DFT (r2SCAN) run on Ag2MgY [P63/mmc, no. 194] finished: DOS within ~0.2 eV of EF = 0.690 states/eV per atom
DFT (r2SCAN) run on Ni4Ti [R-3m, no. 166] finished: density ρ = 8.153 g/cm³, mean distance to the closest neighbouring atom = 2.478 angstrom, lattice parameter a = 2.543 angstrom, unit cell dimension c = 30.83 angstrom, average Ti-site bond length (12 nearest neighbors) = 2.579 angstrom
DFT (PBEsol) run on Ga3GeSc4 [Pmm2, no. 25] finished: formation energy per atom = -0.71 eV/atom
hybrid DFT (HSE06) run on BaBi4CaMg4 [Cmme, no. 67] finished: formation energy per atom = -0.63 eV/atom
DFT (r2SCAN) run on B2Ce3N3Ni2 [I4/mmm, no. 139], +1% biaxial strain in the (001) plane finished: strain perpendicular to the (001) plane = -0.682 %
DFT (r2SCAN) run on CdGa4P4Se [R3m, no. 160] finished: density ρ = 4.561 g/cm³, mean distance to the closest neighbouring atom = 2.390 angstrom, lattice parameter a = 3.904 angstrom, unit cell dimension c = 49.16 angstrom, average P-site bond length (4 nearest neighbors) = 2.384 angstrom
DFT (r2SCAN) run on GaSc2Zn5 [Amm2, no. 38] finished: calculated VBM–CBM gap = 0.00 eV
hybrid DFT (HSE06) run on Mg5Zn [Pmma, no. 51] finished: calculated VBM–CBM gap = 0.00 eV